Calculated properties

At the r2SCAN level, Ag₆AlF₁₂ (R-3) shows a Pugh's ductility index (B/G) of 5.02, a longitudinal speed of sound of 3.86 km s⁻¹, a shear-wave speed c_s of 1.53 km s⁻¹, an average sound speed v_avg of 1.74 km s⁻¹, a characteristic Debye temperature Θ of 215 K and a κ_ph,min of 0.67 W/mK.